Computed values

A surface Ga atom (bonded to 3 O, and to Cl of the adsorbate; 0.1 Å above the adsorbate-free surface's top heavy atom; Ga-O 1.81 to 1.91 Å, Ga-adsorbate Cl 2.22 Å) beside reacted ZrCl4 (split into Cl3Zr (on Ga and O) and Cl (on Ga)) on pristine (010) facet of β-phase Ga2O3 (adsorbate coverage of 0.73 per nm²) was studied in HSE06 ΔSCF on r2SCAN+rVV10 geometries (remark: its lab check passed, but had no case like this; the surface is metastable, as it has a lower form; other products may be lower), where its Ga 2p3/2 chemical shift referenced to the substrate's own Ga 2p3/2 line equals 0.67 eV.
A surface Ga atom (bonded to 3 N, and to Ru of the adsorbate; 0.3 Å above the adsorbate-free surface's top heavy atom) beside intact adsorbed RuCp2 on clean GaN(10-10) (adsorbate coverage of 1.01 per nm²) was studied in HSE06 ΔSCF on r2SCAN+rVV10 geometries (remark: its lab check passed, but had no case like this; partly dissociated, with a bond stretched by over 18%), where its Ga 2p3/2 chemical shift referenced to the substrate's own Ga 2p3/2 line equals -0.24 eV.